Q: What does PBEsol give for the band of the C-H stretch of CH bonded to two C and Ir (2 modes per cell) at the reacting site after the step Pt(MeCp)Me3 → Pt(MeCp)Me2* + Me* on bare Ir(111) (1.0 nm² cell) (remark: such values missed their lab check in r2SCAN+rVV10; other bonds also changed, which the equation doesn't show; the product may have lower forms)?
A: The harmonic wavenumber (intensity-weighted mean) is 2952 cm-1.

Task: estimate the LAK on r2SCAN geometries result for an O atom (bonded to 1 In, 1 Ga and 2 Zn; 2.99 Å from the defect) at an O vacancy holding one H (charge +1; as H on metal; the missing O was bonded to 1 In and 2 Ga; nearest metals Ga at 1.6 Å, Ga at 2.8 Å, In at 2.8 Å, In at 2.9 Å and Zn at 3.2 Å) in amorphous phase of In-Ga-Zn-O with 1:2:1 cation stoichiometry (remark: such values missed their lab check; a learned potential made the glass).
Answer: quadrupole coupling C_Q of ¹⁷O -1.88 MHz

Task: estimate the r2SCAN + one-dimensional multiphonon theory with HSE06 coupling result for interstitial Ni in monoclinic HfO2 (P21/c) (net spin 1 μB at charge +1 and 0 μB at charge 0) (remark: a lower electronic state was found; one vibration describes it poorly; other routes probably dominate; such values missed their lab check badly, and real capture can be far faster).
Answer: direct multiphonon capture cross-section at 300 K (electron capture at charge +1) 2.5e-16 cm²

Task: estimate the HSE06 result for the N_O–Hf_Zr center in monoclinic ZrO2 (charge +2, spin 1/2, on the O site with 3 Zr at a mean 2.09 Å, about C1 symmetry, nucleus: Zr with 7 O at 2.07 to 2.31 Å, 3.15 Å from the atom with the most spin).
Answer: quadrupole coupling eQVzz/h of ⁹¹Zr -44.7 MHz, field-gradient asymmetry η 0.07, net spin on the atom (in its Voronoi cell) 0.006 electrons, net s spin on the atom (in its PAW sphere) 0.002 electrons, net p spin on the atom (in its PAW sphere) 0.001 electrons and net d spin on the atom (in its PAW sphere) 0.004 electrons